Simulation summary

| Formula | Theory | Remark | log10(kf/s⁻¹) at 200 °C | log10(kf/s⁻¹) at 300 °C | log10(kf/s⁻¹) at 400 °C |
|---|---|---|---|---|---|
| surface reaction Si₃H₈_ads → SiH₃SiH₂_ads + SiH₃_ads on CoSi₂(111), Si termination | harmonic transition-state theory on RPBE//rev-vdW-DF2 | an adsorbed state has a lower form, perhaps behind a barrier; the reactant is unbound in this method, so this means little | 1.8 | 3.5 | 4.8 |